Task: estimate the GGA-PBEsol result for a Zn atom occupying a Ru lattice site in marcasite-type RuN2 (on 1 of 8 sublattice sites).
Answer: substitution energy 0.5 eV